First-principles data

Cd5S2Se2Te (R3m)
functional: PET-OMat-S+D3(BJ) (machine-learned potential)
K_0: 50 GPa

L12 CoNi3
functional: SevenNet-l3i5 (machine-learned potential)
K_0: 240 GPa

trigonal N2 Si1 Zn1 (P3m1, trigonal)
functional: vdW-DF-cx
K_0: 177 GPa

cubic SrSnO3 (Pm-3m)
functional: DFT-PBEsol
K_0: 135 GPa

Fe2CoNi (Pmm2)
functional: EAM (force field)
K_0: 141 GPa

orthorhombic As2 In3 P1 (Imm2, orthorhombic)
functional: DFT-PBEsol
K_0: 59 GPa

trigonal B1 Ga1 N2 (P3m1, trigonal)
functional: PET-OMAD-S (machine-learned potential)
K_0: 241 GPa

orthorhombic Fe1 Ni1 Pt1 (Imm2, orthorhombic)
functional: EAM (force field)
K_0: 193 GPa